[r2SCAN+rVV10] clean Ta(110), reaction Hf(NMe2)4 → Hf(NMe2)3* + NMe2* (dissociative adsorption), slab model with a 1.23 nm² lateral cell: TS bond length of the Hf–N bond that is cleaved = 2.92 Å, lower bound on the imaginary frequency of the transition state = 34 cm⁻¹